First-principles data

[B3LYP-D4/C-PCM] third transition state in the aqueous cleavage of the Si-O bond of Si(OSiH3)2(OH)-OSiH3 (a cluster model of SiO2) by HF with HCl, 3 further explicit waters, etchant at 1 mol/L, its parts already together, associative path; at this point: H transfer: imaginary frequency (absolute value) = 522 1/cm
[ωB97X-D3(BJ)] the transition state of the gas-phase ligand exchange PtF6 + Ga(CH3)3 → Pt(CH3)F5 + Ga(CH3)2F, triplet path: imaginary frequency ν‡ (absolute value) = 97 1/cm, bond length d_F–Ga of the additional bond between the two reacting species = 1.87 Å, Mayer bond order of the extra fluorine–gallium bond connecting the two reactant fragments = 0.60, overall charge on the first reactant's atoms by Hirshfeld (stockholder) partitioning = -0.76 e, sum of atomic spin populations over the first reactant = 0.12
[ωB97X-D3(BJ)] transition state of the gas-phase abstraction Ni(Me-amd)2 + CH3 → Ni(CH3NC(CH2)NCH3)(Me-amd) + CH4, doublet path; Me-amd: N,N'-dimethylacetamidinate: imaginary frequency ν‡ (absolute value) = 1741 1/cm, overall charge on the first reactant's atoms by Hirshfeld (stockholder) partitioning = -0.02 e, sum of atomic spin populations over the first reactant = 0.47
[ωB97X-D3(BJ)] the transition state of the gas-phase ligand exchange Ta(N(CH3)2)5 + SiH2Cl2 → TaH(N(CH3)2)4 + SiHCl2N(CH3)2, singlet path, step 1 of 2: imaginary frequency ν‡ (absolute value) = 56 1/cm, overall charge on the first reactant's atoms by Hirshfeld (stockholder) partitioning = 0.01 e
[ωB97X-D3(BJ)] transition state of the gas-phase protolysis Rh(MeCp)(chd) + CH3CH2OH → Rh(CH3CH2O)(chd) + MeCpH, singlet path; MeCpH: 1-methylcyclopentadiene, chd: 1,3-cyclohexadiene: imaginary frequency ν‡ (absolute value) = 1144 1/cm, overall charge on the first reactant's atoms by Hirshfeld (stockholder) partitioning = 0.11 e
[ωB97X-D3(BJ)] Hf(CH3O)2(NH2)2 + NH3 → Hf(CH3O)(NH2)3 + CH3OH TS (protolysis, gas phase), singlet reaction channel: imaginary frequency ν‡ (absolute value) = 792 1/cm, overall charge on the first reactant's atoms by Hirshfeld (stockholder) partitioning = -0.01 e
[ωB97X-D3(BJ)] the transition state of the gas-phase abstraction Sn(CH3)4 + CF3 → Sn(CH2)(CH3)3 + CHF3, doublet path: imaginary frequency ν‡ (absolute value) = 1797 1/cm, overall charge on the first reactant's atoms by Hirshfeld (stockholder) partitioning = 0.05 e, sum of atomic spin populations over the first reactant = 0.51
[ωB97X-D3(BJ)] the transition state of the gas-phase abstraction GeH4 + O → GeH3 + OH, triplet path: imaginary frequency ν‡ (absolute value) = 212 1/cm, overall charge on the first reactant's atoms by Hirshfeld (stockholder) partitioning = 0.08 e, sum of atomic spin populations over the first reactant = 0.25
[ωB97X-D3(BJ)] transition state of the gas-phase oxidative addition Ir(acac)(CO)2 + HBr → IrH(acac)Br(CO)2, singlet path; acac: acetylacetonate: imaginary frequency ν‡ (absolute value) = 471 1/cm, overall charge on the first reactant's atoms by Hirshfeld (stockholder) partitioning = 0.23 e
[ωB97X-D3(BJ)] gas-phase oxidative-addition TS for IrCl3 + N2H4 → Ir(NH2)2Cl3, step 2 of 2 along the singlet reaction coordinate: imaginary frequency ν‡ (absolute value) = 60 1/cm, overall charge on the first reactant's atoms by Hirshfeld (stockholder) partitioning = -0.46 e
[ωB97X-D3(BJ)] MoBr4 + HCl → MoBr3Cl + HBr TS (protolysis, gas phase), triplet pathway: imaginary frequency ν‡ (absolute value) = 189 1/cm, overall charge on the first reactant's atoms by Hirshfeld (stockholder) partitioning = -0.20 e, sum of atomic spin populations over the first reactant = 1.98
[ωB97X-D3(BJ)] gas-phase oxidative-addition TS for Pt(CH3)2(CO)2 + SiH2Cl2 → PtH(SiHCl2)(CH3)2(CO)2, singlet reaction channel: imaginary frequency ν‡ (absolute value) = 163 1/cm, overall charge on the first reactant's atoms by Hirshfeld (stockholder) partitioning = 0.14 e
[ωB97X-D3(BJ)] Ga(CH3)3 + SiF4 → Ga(CH3)2F + SiF3CH3 ligand-exchange transition state in the gas phase, singlet reaction channel: imaginary frequency ν‡ (absolute value) = 52 1/cm, overall charge on the first reactant's atoms by Hirshfeld (stockholder) partitioning = 0.32 e
[ωB97X-D3(BJ)] gas-phase oxidative-addition TS for Ru(CH2CHCH2)2 + CH3CH2I → Ru(CH2CHCH2)2(C2H5)I, singlet reaction channel: imaginary frequency ν‡ (absolute value) = 119 1/cm, bond length d_Ru–H of the additional bond between the two reacting species = 1.75 Å, Mayer bond order of the extra ruthenium–hydrogen bond connecting the two reactant fragments = 0.27, overall charge on the first reactant's atoms by Hirshfeld (stockholder) partitioning = -0.12 e
[B3LYP-D4/C-PCM] earliest transition state on the aqueous H3PO4 reaction path that cleaves the Nb-N bond of the oxidised Nb nitride surface cluster NbO(OH)2-NHNbO(OH)2, 3 further explicit waters, etchant at 1 mol/L, a path on which the metal first binds the new group; at this point: Nb-O forms: imaginary frequency (absolute value) = 82 1/cm, attack angle relative to the bond to the leaving group = 80 °
[ωB97X-D3(BJ)] AlH(CH3)2 + SiH4 → AlH2(CH3) + SiH3CH3 ligand-exchange transition state in the gas phase, singlet reaction channel: imaginary frequency ν‡ (absolute value) = 371 1/cm, bond length d_Al–Si of the additional bond between the two reacting species = 2.61 Å, Mayer bond order of the extra aluminum–silicon bond connecting the two reactant fragments = 0.33, overall charge on the first reactant's atoms by Hirshfeld (stockholder) partitioning = 0.03 e
[ωB97X-D3(BJ)] Sn(CH3)Cl3 + HCl → SnCl4 + CH4 TS (protolysis, gas phase), singlet reaction channel: imaginary frequency ν‡ (absolute value) = 1292 1/cm, overall charge on the first reactant's atoms by Hirshfeld (stockholder) partitioning = 0.10 e
[ωB97X-D3(BJ)] transition state of the gas-phase reaction MoCp2 + SiF(OH)(OSiH3)2 → MoH(OSiF(OSiH3)2)Cp2, triplet path; second reactant: a molecular model of a silanol beside a fluoride; surface modeled: silica: imaginary frequency ν‡ (absolute value) = 688 1/cm, overall charge on the first reactant's atoms by Hirshfeld (stockholder) partitioning = 0.58 e, sum of atomic spin populations over the first reactant = 1.88
[ωB97X-D3(BJ)] the transition state of the gas-phase oxidative addition TaHCp2 + H2O → TaH2Cp2(OH), singlet path: imaginary frequency ν‡ (absolute value) = 1371 1/cm, overall charge on the first reactant's atoms by Hirshfeld (stockholder) partitioning = 0.13 e
[ωB97X-D3(BJ)] Ta(CH3)3I2 + Al(CH3)3 → Ta(CH3)4I + Al(CH3)2I ligand-exchange transition state in the gas phase, singlet reaction channel: imaginary frequency ν‡ (absolute value) = 37 1/cm, overall charge on the first reactant's atoms by Hirshfeld (stockholder) partitioning = 0.27 e
[B3LYP-D4/C-PCM] second transition state in the aqueous cleavage of the In-O bond of In(OH)2(H2O)-OZn(OH)(H2O)2 (a cluster model of an oxide of In, Ga, Zn or Sn, such as IGZO or ITO) by H2O2 (keeping its O-O bond), 3 further explicit waters, etchant at 1 mol/L, a path on which the metal first binds the new group; at this point: H transfer: imaginary frequency (absolute value) = 246 1/cm
[ωB97X-D3(BJ)] transition state of the gas-phase ligand exchange Rh(CH2CHCH2)3 + Al(N(CH3)2)3 → Rh(CH2CHCH2)2(N(CH3)2) + Al(CH2CHCH2)(N(CH3)2)2, step 1 of 2 along the singlet reaction coordinate: imaginary frequency ν‡ (absolute value) = 61 1/cm, overall charge on the first reactant's atoms by Hirshfeld (stockholder) partitioning = 0.11 e
[ωB97X-D3(BJ)] transition state of the gas-phase oxidative addition Rh(Me-amd)(CO)2 + Cl2 → Rh(Me-amd)Cl2(CO)2, singlet path; Me-amd: N,N'-dimethylacetamidinate (remark: spin-contaminated): imaginary frequency ν‡ (absolute value) = 79 1/cm, overall charge on the first reactant's atoms by Hirshfeld (stockholder) partitioning = 0.45 e, magnitude of the fragment spin population of reactant 1 = 0.84
[ωB97X-D3(BJ)] transition state of the gas-phase reaction Mo(cyclo[CH2CHCHCHCHCHCH])(CO)2 + Si(OH)(OSiH3)3 → MoH(OSi(OSiH3)3)(cyclo[CH2CHCHCHCHCHCH])(CO)2, singlet path; second reactant: a molecular model of a lone silanol; surface modeled: silica: imaginary frequency ν‡ (absolute value) = 1168 1/cm, bond length d_C–H of the additional bond between the two reacting species = 1.73 Å, Mayer bond order of the extra carbon–hydrogen bond connecting the two reactant fragments = 0.16, overall charge on the first reactant's atoms by Hirshfeld (stockholder) partitioning = 0.26 e
[ωB97X-D3(BJ)] NbH2F3 + H2 → NbH3F2 + HF TS (protolysis, gas phase), singlet reaction channel: imaginary frequency ν‡ (absolute value) = 800 1/cm, bond length d_Nb–H of the additional bond between the two reacting species = 2.02 Å, Mayer bond order of the extra niobium–hydrogen bond connecting the two reactant fragments = 0.20, overall charge on the first reactant's atoms by Hirshfeld (stockholder) partitioning = -0.03 e
[ωB97X-D3(BJ)] gas-phase addition TS for WO2Cl2 + HCOOH → WO(HCOO)(OH)Cl2, step 1 of 2 along the singlet reaction coordinate: imaginary frequency ν‡ (absolute value) = 53 1/cm, overall charge on the first reactant's atoms by Hirshfeld (stockholder) partitioning = 0.03 e
[ωB97X-D3(BJ)] the transition state of the gas-phase protolysis AlH(CH3)2 + CH3SH → AlH(CH3S)(CH3) + CH4, singlet path: imaginary frequency ν‡ (absolute value) = 1203 1/cm, bond length d_Al–H of the additional bond between the two reacting species = 1.84 Å, Mayer bond order of the extra aluminum–hydrogen bond connecting the two reactant fragments = 0.15, overall charge on the first reactant's atoms by Hirshfeld (stockholder) partitioning = -0.07 e
[ωB97X-D3(BJ)] gas-phase oxidative-addition TS for Mo(CH2CHCHCH2)2 + CH3CH2I → Mo(CH2CHCHCH2)2(C2H5)I, singlet reaction channel: imaginary frequency ν‡ (absolute value) = 78 1/cm, overall charge on the first reactant's atoms by Hirshfeld (stockholder) partitioning = -0.27 e
[B3LYP-D4/C-PCM] transition state in the aqueous cleavage of the Ta-N bond of TaO(OH)2-NHTaO(OH)2 (a cluster model of the oxidised surface of a nitride of Ta) by water, 3 further explicit waters, in pure water, hydrolysis; at this point: Ta-N breaks: imaginary frequency (absolute value) = 56 1/cm
[ωB97X-D3(BJ)] SiH2(CH3)2 + H2 → SiH3CH3 + CH4 TS (protolysis, gas phase), singlet reaction channel: imaginary frequency ν‡ (absolute value) = 1591 1/cm, bond length d_Si–H of the additional bond between the two reacting species = 1.65 Å, Mayer bond order of the extra silicon–hydrogen bond connecting the two reactant fragments = 0.32, overall charge on the first reactant's atoms by Hirshfeld (stockholder) partitioning = 0.04 e
[ωB97X-D3(BJ)] the transition state of the gas-phase protolysis MoF6 + PH3 → Mo(PH2)F5 + HF, singlet path: imaginary frequency ν‡ (absolute value) = 1176 1/cm, overall charge on the first reactant's atoms by Hirshfeld (stockholder) partitioning = -0.28 e
[ωB97X-D3(BJ)] transition state of the gas-phase ligand exchange Sb(N(CH3)2)3 + AlH3 → SbH(N(CH3)2)2 + AlH2(N(CH3)2), singlet reaction channel: imaginary frequency ν‡ (absolute value) = 86 1/cm, bond length d_Sb–Al of the additional bond between the two reacting species = 2.96 Å, Mayer bond order of the extra antimony–aluminum bond connecting the two reactant fragments = 0.21, overall charge on the first reactant's atoms by Hirshfeld (stockholder) partitioning = 0.10 e